O vacancy decorated with 2 H atoms near the amorphous Al₂O₃/amorphous InGa₃Zn₂O₈ interface, within non-crystalline Al₂O₃, 5.2 Å from interface no. 1
functional: HSE06
remark: one site in one model; shallow levels aren't counted; the passivant doesn't stay bonded at the defect
equilibrium trap charge state with EF at Ev of a-InGa₃Zn₂O₈: 4 e
stable charge q with the Fermi energy at the amorphous InGa₃Zn₂O₈ conduction-band edge: 2 e

Ga vacancy with added 2 H near the interface of amorphous HfO₂ on amorphous InGa₃Zn₂O₈, within non-crystalline InGa₃Zn₂O₈, 3.0 Å from interface no. 1
functional: TASK
remark: one site in one model; shallow levels aren't counted; the passivant doesn't stay bonded at the defect; includes a wider rearrangement of the stack
equilibrium trap charge state with EF at Ev of a-InGa₃Zn₂O₈: 2 e
stable charge q with the Fermi energy at the amorphous InGa₃Zn₂O₈ conduction-band edge: -1 e